DFT results

According to r2SCAN, a Ga atom (bonded to 4 O; 3.56 Å from the defect) at an O vacancy (charge +2; the missing O was bonded to 2 Ga and 1 Zn; nearest metals Ga at 2.5 Å, Ga at 2.9 Å, Zn at 3.0 Å, Ga at 3.6 Å and In at 3.8 Å) in low-density amorphous structure of InGaZnO4 at 4.75 grams per cubic centimetre (remark: not checked against measurements; a learned potential made the glass; without the cell's charged background, about 0.2 eV higher per unit of positive charge; with the core hole its sign may differ) has an initial-state Ga 1s binding-energy shift (relative to its element's mean in the defect-free film) of -0.21 eV and an initial-state Ga 1s binding-energy shift (relative to the same atom without the defect) of 0.27 eV.